DFT results

r2SCAN+rVV10 run on H/Ge(001)-(2×1), H-covered everywhere but the reaction site, reaction PH2C(CH3)3(g) → PHC(CH3)3* + H* (dissociative adsorption) at the two atoms of one dimer (bare Ge and bare Ge), in-plane supercell area 2.56 nm² finished: TS distance between the P and Ge atoms that become bonded = 2.33 Å, TS distance between the H and Ge atoms that become bonded = 1.99 Å, TS bond length of the P–H bond that is cleaved = 1.63 Å, νi(TS), lower bound = 768 cm⁻¹
r2SCAN+rVV10 run on clean Si(001)-(2×1) surface, reaction PH3(g) → PH2* + H* (dissociative adsorption) at neighbouring atoms of two dimers in one row (bare Ge and bare Ge), in-plane supercell area 2.36 nm² finished: TS distance between the P and Ge atoms that become bonded = 2.34 Å, TS distance between the H and Ge atoms that become bonded = 1.84 Å, TS bond length of the P–H bond that is cleaved = 1.77 Å, νi(TS), lower bound = 889 cm⁻¹